r2SCAN meta-GGA predicts that cobalt atom replacing rhodium at the Σ3 [11̄0](111) symmetric tilt grain boundary in RhAl of CsCl type (lowest-energy site, one solute atom per 0.61 nm²) has a shortest Co–Al interatomic distance involving the solute of 2.50 angstrom, a shortest Co–Rh interatomic distance involving the solute of 2.98 angstrom, a local magnetic moment of the Co solute from Hirshfeld analysis of 1.22 Bohr magnetons and a Voronoi volume of the Co solute of 14.0 Å³.